Calculated properties

compound, space group, system, functional, result
BiSc3B4O12, #155, holes, HSE06 + spin-orbit coupling, thermoelectric power (TEP) at 600 K with doping of 1e+18 per cubic centimetre 751 μV/K; thermoelectric power (TEP) at 600 K with doping of 1e+19 per cubic centimetre 553 μV/K; thermoelectric power (TEP) at 600 K with doping of 1e+20 per cubic centimetre 355 μV/K; thermoelectric power (TEP) at 600 K with doping of 1e+21 per cubic centimetre 161 μV/K
AuCdRbS2, #54, CB electrons, HSE06 + spin-orbit coupling, thermoelectric power (TEP) at 600 K with doping of 1e+18 per cubic centimetre -531 μV/K; thermoelectric power (TEP) at 600 K with doping of 1e+19 per cubic centimetre -335 μV/K; thermoelectric power (TEP) at 600 K with doping of 1e+20 per cubic centimetre -156 μV/K; thermoelectric power (TEP) at 600 K with doping of 1e+21 per cubic centimetre -50 μV/K
AgZn3InS5, P1, electrons, HSE06 + spin-orbit coupling, thermoelectric power (TEP) at 600 K with doping of 1e+18 per cubic centimetre -380 μV/K; thermoelectric power (TEP) at 600 K with doping of 1e+19 per cubic centimetre -193 μV/K; thermoelectric power (TEP) at 600 K with doping of 1e+20 per cubic centimetre -61 μV/K
ZrSn2O6, P-31m, electrons, r2SCAN + spin-orbit coupling, thermoelectric power (TEP) at 600 K with doping of 1e+18 per cubic centimetre -487 μV/K; thermoelectric power (TEP) at 600 K with doping of 1e+19 per cubic centimetre -295 μV/K; thermoelectric power (TEP) at 600 K with doping of 1e+20 per cubic centimetre -155 μV/K; thermoelectric power (TEP) at 600 K with doping of 1e+21 per cubic centimetre -125 μV/K